## cubic perovskite rubidium lead iodide
LDA results
hole effective mass (harmonic mean over directions): 0.082 m0
Hill shear modulus: 7.65 GPa
VRH Young's modulus: 20.35 GPa
second-order elastic constant C11: 50.51 GPa
second-order elastic constant C12: 4.79 GPa

## chromium trioxide (Ama2, No. 40), (010) plane strained biaxially by -0.8%
PBE+D3(BJ) results
remark: doubtful
hole effective mass (harmonic mean over directions): 2.536 m0

## ScInGa2O6 (R3)
PBEsol results
remark: doubtful
hole effective mass (harmonic mean over directions): 1.905 m0

## CdHgZn2S4 (P3m1), +1% biaxial strain in the (0001) plane
PBEsol results
hole effective mass (harmonic mean over directions): 0.390 m0
strain energy: 1.327 meV atom⁻¹
mean biaxial stress (tension positive): 1.071 GPa

## ZnSnBr₆, two-dimensional crystal, +4% in-plane biaxial strain
PW91 results
remark: doubtful
hole effective mass (harmonic mean over directions): 8.698 m0

## GeSi₁₁ (Cm, No. 8), +3.6% (001) biaxial strain, out-of-plane dimension fixed
GFN1-xTB (tight binding) results
hole effective mass (harmonic mean over directions): 0.293 m0
strain energy: 29.71 meV atom⁻¹
mean biaxial stress (tension positive): 5.224 GPa

## ordered Mg₀.₈Zn₀.₂O (I4/m, No. 87)
PBE+D3(BJ) results
remark: doubtful
hole effective mass (harmonic mean over directions): 2.343 m0

## Y₃Sc₄InN₈ (Pm, No. 6)
vdW-DF-C09 results
hole effective mass (harmonic mean over directions): 0.419 m0